Computed values

BaTe3O7 (space group P21/c, No. 14), at a temperature of 300 K by DFT (r2SCAN) -> median free path (heat carriers) 11 nm, median speed (heat carriers) 1.6 km/s, median lifetime (heat carriers) 5.7 ps
GdZnAsO (space group P4/nmm, No. 129), at a temperature of 300 K by DFT (r2SCAN) -> median free path (heat carriers) 20 nm, median speed (heat carriers) 2.2 km/s, median lifetime (heat carriers) 9.8 ps
Dy3NiGaS7 (space group P63, No. 173), at a temperature of 300 K by DFT (r2SCAN) -> median free path (heat carriers) 37 nm, median speed (heat carriers) 2.2 km/s, median lifetime (heat carriers) 15 ps
V4Co5As5 (space group I-4, No. 82), at a temperature of 600 K by DFT (r2SCAN) -> median free path (heat carriers) 41 nm, median speed (heat carriers) 3.4 km/s, median lifetime (heat carriers) 9.7 ps
Hf3ZrO8 (space group P-1, No. 2), at a temperature of 600 K by DFT (r2SCAN) -> median free path (heat carriers) 19 nm, median speed (heat carriers) 3.0 km/s, median lifetime (heat carriers) 5.4 ps
BaY2ZnO5 (space group Pnma), at 600 K by DFT (r2SCAN) -> median free path (heat carriers) 15 nm, median speed (heat carriers) 2.8 km/s, median lifetime (heat carriers) 4.2 ps
Ca2W3O8 (space group Cm, No. 8), at a temperature of 300 K by r²SCAN+U -> median free path (heat carriers) 70 nm, median speed (heat carriers) 3.0 km/s, median lifetime (heat carriers) 20 ps
GaGeAsSe (space group P3m1, No. 156), at a temperature of 300 K by r²SCAN+rVV10 -> median free path (heat carriers) 98 nm, median speed (heat carriers) 2.2 km/s, median lifetime (heat carriers) 41 ps